First-principles data

bixbyite In2O3 (space group Ia-3), As on O's site, charge +1, As relaxed off the site, no free-carrier scattering, 1e20 defects/cm³
functional: HSE06 (partly with r2SCAN force constants) + T-matrix and Boltzmann transport
remark: the same calculation in r2SCAN missed its lab check on dopants that give free carriers
mean phonon-defect scattering rate τ⁻¹ at 0.5 THz from the mass perturbation VM alone: 0.0039 ns⁻¹
mean phonon-defect scattering rate τ⁻¹ at 1 THz from the mass perturbation VM alone: 0.063 ns⁻¹
mean phonon-defect scattering rate τ⁻¹ at 1.5 THz from the mass perturbation VM alone: 0.34 ns⁻¹
mean phonon-defect scattering rate τ⁻¹ at 2 THz from the mass perturbation VM alone: 1.2 ns⁻¹
mean phonon-defect scattering rate τ⁻¹ at 3 THz from the mass perturbation VM alone: 5.1 ns⁻¹
mean phonon-defect scattering rate τ⁻¹ at 4 THz from the mass perturbation VM alone: 7.8 ns⁻¹